* Sr2Zn7Al [C222]: DFT (PBEsol) lattice constant a 6.039 Å, lattice constant b 6.057 Å, lattice constant c 10.72 Å
* tetragonal AgInSe2, point defect Ir_In, 1 out of 10: DFT (r2SCAN) lattice constant a 6.159 Å, lattice constant c 11.66 Å, mean distance from the doped site to its 4 nearest neighbours 2.392 Å, change in volume per atom -1.552 %
* orthorhombic SrO2(0 0 1) surface [Immm], 9.7 Å thin film: GW (G0W0 from r²SCAN) (remark: doubtful) calculated smallest direct gap 4.462 eV
* hexagonal W2Cr2CN3 [P-6m2], point defect C_i^0, 32-atom cell, chemical potentials of the pure elements: LAK (remark: doubtful: it includes the strain energy of another functional's geometry) defect formation energy 3.82 eV
* CdBiS2Cl [C2/m], (110) surface, 11.3 Å film: r²SCAN+D3(BJ) surface energy 0.48 J/m2
* A15 Mo3Ge, point defect Ta_Mo, 1 out of 24: DFT (r2SCAN) substitution energy -0.39 eV
* SiGe [R3], Co substituting for Si (site 3 of 4), 1 in 24: TASK net spin moment of the cell 1 μB, largest spin moment on one atom 1.322 μB
* monoclinic Ag2HgGeSSe3(0 1 0) surface [Cm], 12.4 Å thin film: hybrid DFT (HSE06) calculated smallest direct gap 1.534 eV
* orthorhombic TlGaO2 [Ima2]: SOGGA calculated widest gap near the Fermi level 2.251 eV, calculated gap between filled and empty levels 2.251 eV
* kyanite (Al2SiO5), point defect Cu_Si (site 2 of 2), 1 out of 8: MACE-MPA-0 (machine-learned potential) (remark: doubtful: the cell isn't fully relaxed) substitution energy 9.19 eV
* triclinic Cu3Mo2O9 [P-1], point defect H_O (site 3 of 9), 1 out of 18: hybrid DFT (HSE06) (remark: doubtful) calculated widest gap near the Fermi level 1.028 eV
* Ti5Ga11 [P4mm], Nb substituting for Ti (site 5 of 5), 20% Nb: DFT (PBEsol) density of states within about 0.4 eV of the Fermi level 0.408 states/eV per atom
* orthorhombic MnPd11 [Immm], point defect Ni_Pd (site 2 of 5), 1 out of 33: DFT (r2SCAN) (remark: not the ground state) substitution energy 0.13 eV
* TiNbSb [I4mm], (100) surface, 3.5 Å film: PET-MAD-S 1.6 (machine-learned potential) surface energy 1.84 J/m2
* rhombohedral ZrS2 [R-3m], isolated sheet, 3L: r²SCAN+D3(BJ) mean electron mass 0.50 m_e
* Y2CuGa [P4/mmm], (110) surface, 12.1 Å film: DFT (LDA) density of states within about 0.2 eV of the Fermi level 0.852 states/eV per atom